Computed values

* vacuum-separated Hf0.5Zr0.5O2 (001) slab containing 6 cation planes and constructed from the non-centrosymmetric orthorhombic structure (space group Pca2_1), polar along c, alternating Hf/Zr cation planes, 26 Å² surface cell with 3 H2O added per face, faces named after the polarization direction as cut: r2SCAN+rVV10 (remark: not checked against measurements; the film left that phase as it relaxed, and what it became depends on the search; some molecules are loosely bound and turn easily; sensitive to the arrangement of H) vacuum level difference between the polar faces (positive minus negative) 0.86 eV